Computed values

## PdAu, (11-20) film, about 8 Å thick ({110} on the underlying cubic axes)
DFT (r2SCAN) results
vacuum work function: 5.05 eV

## monoclinic Ni$_2$Co$_3$ (No. 12), (001) slab, t$_{film}$ = 7.7 Å
DFT (r2SCAN) results
vacuum work function: 4.44 eV